| Formula | System | Theory | Remark | κ_ph (T = 300 K, n_def = 1 × 10¹⁷ cm⁻³) [W/(m K)] | Phonon heat conductivity for 1 × 10¹⁸ defects per cubic centimetre at 300 K [W/(m K)] | Lattice thermal conductivity κ_l (300 K, 1e19 defects/cm³) [W/(m K)] | κ_L at 300 K with 1 × 10²⁰ defects/cm³ [W/(m K)] |
|---|---|---|---|---|---|---|---|
| 4H-SiC | platinum incorporated on the carbon sublattice (Pt_C), polytype 4H, cubic (k) C site, charge state +2, direction-averaged, carrier scattering of phonons omitted | HSE06 (partly with r²SCAN force constants) + T-matrix and Boltzmann transport | the same calculation in r2SCAN missed its lab check on dopants that give free carriers; the defect's scattering is probably a little low; from a small supercell, whose images affect the defect strongly | 465 | 432 | 310 | 119 |